Sn2S3Se in Ima2 by GLLB-SC (remark: doubtful) => harmonic mean of the directional hole effective masses 0.649 m₀
SnGeSi₂O₈ in Pmmm, [100], [001] shear strain component = +1.5% by PBE => harmonic mean of the directional hole effective masses 1.537 m₀, energy difference ΔE with respect to the unstrained lattice 0.726 meV atom⁻¹, shear stress component 1.600 GPa
ordered W₀.₇₅Mo₀.₂₅Te₂ in P6̄m2, uniaxial strain ε = +2.4% along [112̄0] by PBE (remark: doubtful) => harmonic mean of the directional hole effective masses 1.099 m₀
Ta2NbVO10 in Amm2 by PBE (remark: doubtful) => harmonic mean of the directional hole effective masses 2.713 m₀
Ba₅As₃H in P6₃/mcm by LDA => harmonic mean of the directional hole effective masses 0.204 m₀
HfSiC₂ in R3m, uniaxial strain ε = +1.5% along [11̄00] by PBE => harmonic mean of the directional hole effective masses 1.079 m₀, energy difference ΔE with respect to the unstrained lattice 2.189 meV atom⁻¹, σ_uniaxial (tensile > 0) 3.548 GPa
InCl₃, ultrathin sheet, constrained to the InBr₃ lattice by PBEsol (remark: doubtful) => harmonic mean of the directional hole effective masses 5.662 m₀
wurtzite CdSe in P63mc, at 2 GPa by r²SCAN => harmonic mean of the directional hole effective masses 0.283 m₀; vs measured: CdSe (P63mc) at ambient pressure: hole mass 0.6 m_e